Calculated properties

When a surface O atom (bonded to 2 Hf, and to Ta of the adsorbate; 0.6 Å below the adsorbate-free surface's top heavy atom; one of 2 alike) beside the adsorbed product of the step O-H* + Ta(NtBu)(NEt2)3 → O-Ta(NtBu)(NEt2)2* + HNEt2 on hydroxylated (001) surface of monoclinic HfO₂ with 7.6 bridging OH groups per nm² (0.95 nm⁻² coverage) is calculated with HSE06 ΔSCF on r2SCAN+rVV10 geometries (remark: its lab check passed, but had no case like this; the product may have lower forms), the O 1s BE (vs. E_vac of the adsorbate-free surface, one-point calibration to experiment) is 534.88 eV and the ΔBE(O 1s) vs. the substrate peak is -0.43 eV. When a surface O atom (bonded to 2 H and Zn; donating an H bond to F, donating an H bond to O; 0.6 Å above the adsorbate-free surface's top heavy atom) beside reacted ClF3 (split into ClF2 (on O and Zn) and F (on Zn)) on (0001)-oriented wurtzite-phase ZnO, surface-hydroxylated to 5.6 bridging OH groups/nm² (0.92 nm⁻² coverage) is calculated with PBEsol ΔSCF on r2SCAN+rVV10 geometries (remark: its lab check passed, but had no case like this; the slab has an unscreened polarization field; the slab's own field lowers the top's lines by roughly 0.2 eV against the substrate's; other products may be lower), the O 1s BE (vs. E_vac of the adsorbate-free surface, one-point calibration to experiment) is 536.23 eV and the ΔBE(O 1s) vs. the substrate peak is 2.70 eV. When a surface O atom (bonded to Ga, and to W of the adsorbate; 0.3 Å below the adsorbate-free surface's top heavy atom) beside the adsorbed product of the step O-H* + WF6 → O-WF5* + HF on hydroxylated β-Ga₂O₃(010) surface with 5.8 terminal and 5.8 bridging OH groups per nm² (0.73 nm⁻² coverage) is calculated with r2SCAN ΔSCF on r2SCAN+rVV10 geometries (remark: its lab check passed, but had no case like this; the product may have lower forms), the O 1s BE (vs. E_vac of the adsorbate-free surface, one-point calibration to experiment) is 536.96 eV, the ΔBE(O 1s) vs. the substrate peak is 1.22 eV, the O 1s initial-state shift vs. the substrate line is 1.25 eV and the final-state contribution to the O 1s core-level shift relative to the substrate peak is -0.03 eV. When an O atom (bonded to C, and to Si of the surface; accepting an H bond from O) of intact adsorbed butanal on amorphous Si₂N₂O with surface densities of 1.7 NH₂, 3.4 OH and 3.4 NH per nm² (0.85 nm⁻² coverage) is calculated with HSE06 ΔSCF on r2SCAN+rVV10 geometries (remark: its lab check passed, but had no case like this; one small patch, and a learned potential made the glass; the surface is metastable, as it has a lower form), the O 1s BE (vs. E_vac of the adsorbate-free surface, one-point calibration to experiment) is 536.93 eV and the ΔBE(O 1s) vs. the substrate peak is 0.61 eV. When a surface O atom (bonded to Mo of the adsorbate; 3.4 Å above the adsorbate-free surface's top heavy atom) beside reacted MoF6 (split into F5MoO (with O from the slab, on In) and F (on In)) on In₂O₃(111) (bixbyite, clean surface) (0.56 nm⁻² coverage) is calculated with HSE06 ΔSCF on r2SCAN+rVV10 geometries (remark: its lab check passed, but had no case like this; other products may be lower; less sure, as electrons probably drifted into a level that the hole pulls down), the O 1s BE (vs. E_vac of the adsorbate-free surface, one-point calibration to experiment) is 537.79 eV and the ΔBE(O 1s) vs. the substrate peak is 2.89 eV. We ran PBEsol ΔSCF on r2SCAN+rVV10 geometries on a surface O atom (bonded to H and 2 Ti; level with the adsorbate-free surface's top heavy atom) beside the adsorbed product of the step MeOH → OMe* + H* (MeOH dissociates at a bond to H) on bare r-TiO₂(110) (rutile phase) (0.87 nm⁻² coverage) (remark: the product may have lower forms) and found that its O 1s BE (vs. E_vac of the adsorbate-free surface, one-point calibration to experiment) is 537.21 eV and its ΔBE(O 1s) vs. the substrate peak is 1.10 eV. When an O atom (bonded to C) of intact adsorbed Co(CO)3(NO) on pristine ruthenium (0001) substrate (0.99 nm⁻² coverage) is calculated with r2SCAN ΔSCF on r2SCAN+rVV10 geometries (remark: its lab check passed, but had no case like this; partly dissociated, with a bond stretched by over 18%; a charge-transfer final state, so the main line may lie higher), the O 1s core-level binding energy (CLBE, Fermi-level reference, aligned to one measured peak) is 532.43 eV. When a surface O atom (bonded to H and Al, and to Ta of the adsorbate; donating an H bond to O; 0.6 Å below the adsorbate-free surface's top heavy atom) beside intact adsorbed Ta(NMe2)5 on a-Al₂O₃ with OH coverage of 7.2 nm⁻² (0.45 nm⁻² coverage) is calculated with r2SCAN ΔSCF on r2SCAN+rVV10 geometries (remark: its lab check passed, but had no case like this; one small patch, and a learned potential made the glass; the surface is metastable, as it has a lower form; partly dissociated, with a bond stretched by over 18%; at best metastable, as a reacted form is lower; a bond of the surface opens), the O 1s BE (vs. E_vac of the adsorbate-free surface, one-point calibration to experiment) is 536.54 eV, the ΔBE(O 1s) vs. the substrate peak is 0.51 eV, the O 1s initial-state shift vs. the substrate line is 0.46 eV and the final-state contribution to the O 1s core-level shift relative to the substrate peak is 0.05 eV. When an O atom (in a molecule with no bond to the surface; bonded to H and C; accepting 2 H bonds from O, donating an H bond to O) of intact adsorbed tBuOH on a-SiO₂ with OH coverage of 4.1 nm⁻² (0.69 nm⁻² coverage) is calculated with HSE06 ΔSCF on r2SCAN+rVV10 geometries (remark: its lab check passed, but had no case like this; one small patch, and a learned potential made the glass; the surface is metastable, as it has a lower form), the O 1s BE (vs. E_vac of the adsorbate-free surface, one-point calibration to experiment) is 538.71 eV and the ΔBE(O 1s) vs. the substrate peak is 0.54 eV. We ran PBEsol ΔSCF on r2SCAN+rVV10 geometries on a surface O atom (bonded to 2 Zr; accepting an H bond from N; 0.4 Å below the adsorbate-free surface's top heavy atom) beside reacted Hf(NEt2)4 (turned into C16H41HfN4 (with H from the slab, on O)) on hydroxylated (1̄11) surface of monoclinic ZrO₂ with 4.5 bridging OH groups per nm² (0.56 nm⁻² coverage) (remark: its lab check passed, but had no case like this; other products may be lower) and found that its O 1s BE (vs. E_vac of the adsorbate-free surface, one-point calibration to experiment) is 533.80 eV and its ΔBE(O 1s) vs. the substrate peak is -1.03 eV. When a surface O atom (bonded to H and 3 Ta; 2.5 Å below the adsorbate-free surface's top heavy atom) beside intact adsorbed pyridine on a-Ta₂O₅ with OH coverage of 4.7 nm⁻² (0.79 nm⁻² coverage) is calculated with r2SCAN ΔSCF on r2SCAN+rVV10 geometries (remark: its lab check passed, but had no case like this; one small patch, and a learned potential made the glass; the surface is metastable, as it has a lower form), the O 1s BE (vs. E_vac of the adsorbate-free surface, one-point calibration to experiment) is 536.91 eV, the ΔBE(O 1s) vs. the substrate peak is 1.67 eV, the O 1s initial-state shift vs. the substrate line is 0.79 eV and the final-state contribution to the O 1s core-level shift relative to the substrate peak is 0.88 eV. We ran r2SCAN ΔSCF on r2SCAN+rVV10 geometries on a surface O atom (bonded to 3 Ti; 0.1 Å below the adsorbate-free surface's top heavy atom) beside reacted CF2 (turned into CHF2 (with H from the slab, on O)) on O-terminated TiN(111) (1 ML of O on the sites of the next N layer, with H on one third of the O atoms) (1.08 nm⁻² coverage) (remark: its lab check passed, but had no case like this; an idealized termination; other products may be lower) and found that its O 1s core-level binding energy (CLBE, Fermi-level reference, aligned to one measured peak) is 530.15 eV. When a surface O atom (bonded to 5 La; 3.3 Å below the adsorbate-free surface's top heavy atom) beside reacted Cl2 (split into 2 × Cl (on La)) on hexagonal La₂O₃(0001) hydroxylated to 10.0 OH groups/nm² (0.83 nm⁻² coverage) is calculated with r2SCAN ΔSCF on r2SCAN+rVV10 geometries (remark: its lab check passed, but had no case like this; one of several forms of this termination; the surface is metastable, as it has a lower form; other products may be lower; a little less sure, as it converged slowly), the O 1s BE (vs. E_vac of the adsorbate-free surface, one-point calibration to experiment) is 531.77 eV. We ran r2SCAN ΔSCF on r2SCAN+rVV10 geometries on an O atom (bonded to 2 H, and to Si of the surface) of intact adsorbed H2O on bare β-Si3N4(10-10) (coverage 0.76 per nm²) (remark: its lab check passed, but had no case like this; less sure, as electrons probably drifted into a level that the hole pulls down) and found that its O 1s BE (vs. E_vac of the adsorbate-free surface, one-point calibration to experiment) is 543.04 eV. When a surface O atom (bonded to 3 Sn, and to Zn of the adsorbate; 2.1 Å below the adsorbate-free surface's top heavy atom) beside the adsorbed product of the step O-H* + O-ZnEt* → (O)2Zn* + C2H6 (earlier: ZnEt2 binds at O-H and loses Et as C2H6) on hydroxylated rutile SnO2(110), with 4.7 terminal OH and 4.7 bridging OH per nm² (coverage 0.78 per nm²) is calculated with HSE06 ΔSCF on r2SCAN+rVV10 geometries (remark: its lab check passed, but had no case like this; the product may have lower forms), the O 1s BE (vs. E_vac of the adsorbate-free surface, one-point calibration to experiment) is 536.17 eV and the ΔBE(O 1s) vs. the substrate peak is 0.14 eV. We ran r2SCAN ΔSCF on r2SCAN+rVV10 geometries on a surface O atom (bonded to In, and to B of the adsorbate; 0.1 Å above the adsorbate-free surface's top heavy atom) beside the adsorbed product of the step O-BCl2* + H2O → O-BCl(OH)* + HCl (earlier: BCl3 binds at O-H and loses Cl as HCl) on a-InGaZnO₄ with OH coverage of 6.9 nm⁻² (0.86 nm⁻² coverage) (remark: its lab check passed, but had no case like this; one small patch, and a learned potential made the glass; the surface is metastable, as it has a lower form; the product may have lower forms) and found that its O 1s BE (vs. E_vac of the adsorbate-free surface, one-point calibration to experiment) is 535.47 eV, its ΔBE(O 1s) vs. the substrate peak is 0.93 eV, its O 1s initial-state shift vs. the substrate line is -0.20 eV and its final-state contribution to the O 1s core-level shift relative to the substrate peak is 1.13 eV. When a surface O atom (bonded to 3 Ir, and to Ge of the adsorbate; 0.1 Å above the adsorbate-free surface's top heavy atom) beside intact adsorbed GeCl4 on Ir(111)-(2×2) with 0.25 ML of O in fcc sites (0.98 nm⁻² coverage) is calculated with RPBE ΔSCF on r2SCAN+rVV10 geometries (remark: its lab check passed, but had no case like this; at best metastable, as a reacted form is lower), the O 1s core-level binding energy (CLBE, Fermi-level reference, aligned to one measured peak) is 530.73 eV.